According to TASK on r2SCAN geometries, Ta-substituted cubic SrTiO$_{3}$ (Pm-3m) ([Ta] = 2.1×10²¹ cm⁻³, 12.5% of Ti sites) (periodic array of neutral dopants, at the undoped r2SCAN lattice, no spin-orbit coupling) (remark: not checked against measurements; forms that distort the whole host were lower) has a Fermi level above the conduction band edge (undoped host with as many electrons in rigid bands) of 0.203 eV and a density of states at the Fermi level (undoped host with as many electrons in rigid bands) of 1.7e+22 per eV per cm³. At the harmonic transition-state theory on optB88-vdW//rev-vdW-DF2 level, the surface reaction CH$_{3}$CH(CH$_{3}$)OH(ads) → CH$_{3}$C(CH$_{3}$)OH(ads) + H(ads) on Cp-covered Ru(0001) (1.9 Cp nm⁻²) (1.59 nm² cell) (remark: the same calculation in rev-vdW-DF2 missed its lab check on clean surfaces' barriers; may be too fast, as any rise to the separated fragments isn't counted) shows a log10 of the forward rate constant in s⁻¹ (200 °C) of 2.6, a log10 of the forward rate constant in s⁻¹ (300 °C) of 4.3 and a log10 of the forward rate constant in s⁻¹ (400 °C) of 5.5. At the DFT-r2SCAN level, Zn at the coincidence interface of Mo(110) with Ta-terminated WC-type TaN(0001) (substituting on the most compressed Mo site, one solute atom per 1.05 nm², matched at 15:14 surface cells, rotated by 0.4°, TaN strained by 1.4% and -0.7%) (remark: not checked against measurements; an idealized interface, with no sites tried inside the TaN) shows a segregation energy from a substitutional site in bulk Mo (negative if bound) of 0.23 eV. At the r2SCAN molecular dynamics level, the recoil ejection of F from the surface of F-exchanged hydroxylated monoclinic HfO$_{2}$(-111) slab with 2.3 terminal and 2.3 bridging OH nm⁻² and 3.1 F nm⁻² in place of OH (kick along the outward normal to the F atom, which has 2 F-Hf bonds to the surface and lies 0.81 Å below the highest atom, 1.31 nm² cell at 0 K, one trajectory after a recoil of 7.957 eV) shows a force pulling the F back (at 6.11 fs) of 2.55 eV/Å, a force pulling the F back (at 12.77 fs) of 2.45 eV/Å, a force pulling the F back (at 18.91 fs) of 1.97 eV/Å, a force pulling the F back (at 27.07 fs) of 1.38 eV/Å, a force pulling the F back (at 35.97 fs) of 1.00 eV/Å and a force pulling the F back (at 44.97 fs) of 0.68 eV/Å.